Computed values

1. cubic diamond (C), substitutional Sb dopant, uncharged, spin magnetic moment 1 μ$_B$: HSE (remark: rough, as its electronic state depends on the k-points; the force constants are rough) Sb–C stretching force constant for the 4 nearest C neighbors 35.0 eV/Å²